First-principles data

NdYb2Ag2 (space group P4/mbm), face: (0 0 1) / r2SCAN / weighted surface energy of the Wulff shape 0.86 J/m2 / area fraction of the dominant facet family in the Wulff shape 35 % / flatness of the crystal's equilibrium form 1.01 / elongation of the equilibrium crystal shape 1 / sphericity of the Wulff shape 0.97 / energy of formation of a 5 nm nanocrystal -0.079 eV/atom
BePdI4 (space group Ibam) / r2SCAN / net magnetization 0.00 Bohr magnetons per atom
BPd$_{2}$ (space group Pnnm) / r2SCAN / bulk modulus B 185 GPa
B$_{6}$Mg$_{2}$Ni$_{21}$ (space group Fm$\bar{3}$m) / r2SCAN (remark: the magnetic order is undecided) / net magnetization 0.00 Bohr magnetons per atom
LiSc12(NH)(NH2)5F30 (space group P1) / r2SCAN / mean atomic volume 12.0 Å^3/atom
La2TiN3 (space group Immm), (013) surface / r2SCAN / γ$_{surf}$ 0.57 J/m2
AlBr$_{4}$Cu (space group Pnma) / r2SCAN+rVV10 / net magnetization 0.00 Bohr magnetons per atom
(10$\bar{1}$4)-oriented Br$_{16}$Cd$_{3}$MgSb$_{8}$Si$_{2}$ surface (space group P3m1) / r2SCAN+rVV10 (remark: may be polar) / γ$_{surf}$ 0.25 J/m2
Pd4Pt2Au3Bi (space group Imm2) / r2SCAN+rVV10 / crystal density 16.36 g cm⁻³ / decomposition energy (negative if stable) 32 meV/atom / E$_{coh}$ 4.52 eV/atom / DOS(E$_{F}$) 0.42 per eV per atom
AuO$_{56}$P$_{16}$Si$_{7}$ (space group P$\bar{1}$) / HSE06 / computed electronic band gap 2.26 eV
CaIr (space group Pm-3m) / r2SCAN / crystal density 9.95 g cm⁻³ / decomposition energy (negative if stable) 387 meV/atom / E$_{coh}$ 4.67 eV/atom / DOS(E$_{F}$) 0.47 per eV per atom
(0001)-oriented Ga$_{2}$Ge$_{2}$KN$_{2}$Th$_{2}$ surface (space group R$\bar{3}$m) / r2SCAN+rVV10 / γ$_{surf}$ 0.22 J/m2
CrNbO$_{4}$ (space group Cmmm) / r2SCAN+U / E$_{form}$ -2.73 eV/atom
F$_{2}$O$_{4}$TeY$_{4}$ (space group R$\bar{3}$m) / r2SCAN / bulk modulus B 124 GPa
Al$_{2}$BiSb (space group I$\bar{4}$2d) / r2SCAN / mean atomic volume 30.8 Å^3/atom
BeO$_{4}$Rh$_{2}$ (space group Pnma) / HSE06 (on a learned potential's structures, which DFT didn't relax again where its forces were small, with any size correction from that potential's own relaxations, and in HSE06's lattice) / E$_{m}$ (Cu_i, lowest-barrier path, HSE06) 0.09 eV